* the first transition state in the aqueous cleavage of the Si-H bond of SiH2(NH2)-H (a cluster model of hydrogen-rich nitride or polysilazane) by F⁻, 3 further explicit waters, etchant at 1 mol/L, associative path; at this point: Si-F forms: B3LYP-D4/C-PCM Si-H distance (bond to the leaving group) 1.481 Å, magnitude of the imaginary frequency 85 cm-1, Si-F distance (forming bond) 2.320 Å, angle between the forming bond and the bond to the leaving group 78 degrees
* gas-phase reaction of Ir(hfac)(CO)<sub>2</sub> with SiH<sub>4</sub> to give IrH(SiH<sub>3</sub>)(hfac)(CO)<sub>2</sub>, hfac: hexafluoroacetylacetonate: ωB97X-D3(BJ) Si-H distance (broken bond, in the product) 2.65 Å, Si-H Mayer bond order (broken bond, in the product) 0.07, Ir-Si distance (new bond in the product) 2.36 Å, Ir-Si Mayer bond order (new bond in the product) 0.94, Ir-H distance (new bond in the product) 1.61 Å, Ir-H Mayer bond order (new bond in the product) 0.82
* second intermediate in the aqueous oxidation of the Si-H bond of Si(SiH3)(CH3)(OH)-H (a cluster model of silicon with carbon) by peracetic acid, 3 further explicit waters, etchant at 1 mol/L, multistep oxidation; at this point: adduct: B3LYP-D4/C-PCM Si-H distance (bond to the leaving group) 1.478 Å
* gas-phase protolysis SiH(N(CH3)2)(OCH3)2 + CH3OH → Si(N(CH3)2)(OCH3)3 + H2: ωB97X-D3(BJ) Si-H distance (reacting bond in the first reactant) 1.49 Å, Si-H Mayer bond order (reacting bond in the first reactant) 0.96, Hirshfeld charge on the Si in the first reactant 0.46 e, H-O distance (reacting bond in the second reactant) 0.96 Å, H-O Mayer bond order (reacting bond in the second reactant) 0.98
* transition state of the gas-phase oxidative addition Ir(Me-amd)(CO)2 + SiH2Cl2 → IrH(Me-amd)(SiHCl2)(CO)2, singlet path; Me-amd: N,N'-dimethylacetamidinate: ωB97X-D3(BJ) Si-H distance (breaking bond) 1.54 Å, Si-H Mayer bond order (breaking bond) 0.78, Ir-Si distance (forming bond) 2.55 Å, Ir-Si Mayer bond order (forming bond) 0.45, Ir-H distance (forming bond) 2.00 Å, Ir-H Mayer bond order (forming bond) 0.15
* second intermediate in the aqueous cleavage of the Si-H bond of SiH(NH2)2-H (a cluster model of hydrogen-rich nitride or polysilazane) by water, 3 further explicit waters, in pure water, associative path; at this point: adduct: B3LYP-D4/C-PCM Si-H distance (bond to the leaving group) 1.488 Å, Si-O distance (new bond) 1.753 Å, angle between the new bond and the bond to the leaving group 97 degrees
* first intermediate in the aqueous cleavage of the Si-H bond of Si(OSiH3)(SiH3)2-H (a cluster model of silicon's native oxide) by water (helped by H3PO4), 3 further explicit waters, etchant at 1 mol/L, associative path; at this point: adduct: B3LYP-D4/C-PCM Si-H distance (bond to the leaving group) 1.548 Å
* intermediate in the aqueous cleavage of the Si-H bond of Si(SiH3)3-H (a cluster model of silicon) by water, 4 further explicit waters, in pure water, associative path; at this point: adduct: B3LYP-D4/C-PCM Si-H distance (bond to the leaving group) 1.497 Å, Si-O distance (new bond) 1.881 Å, angle between the new bond and the bond to the leaving group 90 degrees
* first transition state in the aqueous cleavage of the Si-H bond of SiH(SiH3)(OH)-H (a cluster model of silicon) by HF2⁻, 3 further explicit waters, etchant at 1 mol/L, associative path; at this point: Si-F forms: B3LYP-D4/C-PCM Si-H distance (bond to the leaving group) 1.511 Å, magnitude of the imaginary frequency 92 cm-1, Si-F distance (forming bond) 2.306 Å, angle between the forming bond and the bond to the leaving group 180 degrees
* intermediate in the aqueous cleavage of the Si-H bond of Si(SiH3)(OH)2-H (a cluster model of silicon) by OH⁻ with N(CH3)4⁺, 3 further explicit waters, etchant at 1 mol/L, its parts already together, associative path; at this point: adduct: B3LYP-D4/C-PCM Si-H distance (bond to the leaving group) 1.571 Å